formula & symmetry & system & theory & remark & result \\
\hline
C & Fd-3m & In on C's site, charge +1, 2 unpaired electrons, no free-carrier scattering, 1e20 defects/cm³ & PBEsol (partly with r²SCAN force constants) + T-matrix and Boltzmann transport & the same calculation in r2SCAN missed its lab check on dopants that give free carriers; leaves out scattering by the defect's spin or reorientation; rough, as its spin state depends on the k-points & lattice contribution to thermal conductivity at 300 K including boundary scattering with Lb = 20 nm 58.7 W m-1 K-1; lattice contribution to thermal conductivity at 300 K including boundary scattering with Lb = 100 nm 139 W m-1 K-1; lattice contribution to thermal conductivity at 300 K including boundary scattering with Lb = 1000 nm 223 W m-1 K-1 \\
dissociation of adsorbed SiHN(C(CH3)(NCH(CH3)2))(CH(CH3)2) into adsorbed iPr-amd and adsorbed SiH on Ni/Si-terminated NiSi(111) & - & iPr-amd: N,N'-diisopropylacetamidinate & r²SCAN+rVV10//rev-vdW-DF2 & not checked against measurements; the surface itself rearranges & energy change of the surface reaction, each species adsorbed on its own -0.86 eV \\